DFT results

Task: estimate the N12 result for MnCo₄Ni [P2/m, No. 10].
Answer: magnetic moment per atom 1.66 μB/atom